We ran LAK on r²SCAN geometries on Pb-doped Si3Ge (P-4m2, 1.5×10²¹ cm⁻³, 12.5% of Ge sites substituted) (ordered alloy, periodic array of neutral dopants, at the undoped r2SCAN lattice, no spin-orbit coupling) (remark: not checked against measurements) and found that its band velocity relative to the undoped band's (corrected for the array's band folding, conduction band, at the level that one electron per dopant would reach) is 1.02, its spectral weight kept by the unfolded band (conduction band, at the level that one electron per dopant would reach) is 97 %, its share of the band on Pb (conduction band, at the level that one electron per dopant would reach) is 5.7 % and its share of the band on the replaced atom before doping (conduction band, at the level that one electron per dopant would reach) is 4.4 %.

When GaAlAs2 (space group P-4m2) in which Si replaces 6.25% of the Ga atoms (6.8×10²⁰ cm⁻³) (ordered alloy, periodic array of neutral dopants, at the undoped r2SCAN lattice, no spin-orbit coupling) is calculated with r2SCAN meta-GGA (remark: not checked against measurements; the band is ill-defined at some k-points), the band velocity relative to the undoped band's (corrected for the array's band folding, at the Fermi surface) is 0.97, the spectral weight kept by the unfolded band (at the Fermi surface) is 90 %, the share of the band on Si (at the Fermi surface) is 7.3 % and the share of the band on the replaced atom before doping (at the Fermi surface) is 3.0 %.

We ran TASK on r²SCAN geometries on zirconium-doped rutile GeO2 (P42/mnm), 6.25% Ge-site substitution, 2.2×10²¹ cm⁻³ (periodic array of neutral dopants, at the undoped r2SCAN lattice, no spin-orbit coupling) (remark: not checked against measurements) and found that its band velocity relative to the undoped band's (corrected for the array's band folding, conduction band, at the level that one electron per dopant would reach) is 0.80, its spectral weight kept by the unfolded band (conduction band, at the level that one electron per dopant would reach) is 65 %, its share of the band on Zr (conduction band, at the level that one electron per dopant would reach) is 15 % and its share of the band on the replaced atom before doping (conduction band, at the level that one electron per dopant would reach) is 3.5 %.

When Si3Ge (P-4m2) with Bi on 3.12% of the Ge sites (3.8×10²⁰ cm⁻³) (ordered alloy, periodic array of neutral dopants, at the undoped r2SCAN lattice, no spin-orbit coupling) is calculated with LAK on r²SCAN geometries (remark: not checked against measurements), the band velocity relative to the undoped band's (corrected for the array's band folding, at the Fermi surface) is 1.03, the spectral weight kept by the unfolded band (at the Fermi surface) is 83 %, the share of the band on Bi (at the Fermi surface) is 8.1 % and the share of the band on the replaced atom before doping (at the Fermi surface) is 1.3 %.